Computed values

[DFT-HSE06] diamond-cubic Ge (Fd-3m), Cr on Ge's site, at the measured lattice, charge -1, spin 3/2, about C3v symmetry, nucleus: Ge with 4 Ge at 2.45 to 2.46 Å, 6.17 Å from the atom with the most spin, mean of 6 alike (remark: may be spin-contaminated; sensitive to the k-mesh; the isotropic part lacks core polarization): smallest-magnitude principal value of the ⁷³Ge hyperfine tensor = 1.00 MHz, ⁷³Ge A-tensor principal component (second largest in magnitude) = 1.06 MHz, principal component of A(⁷³Ge) with the largest absolute value = 2.13 MHz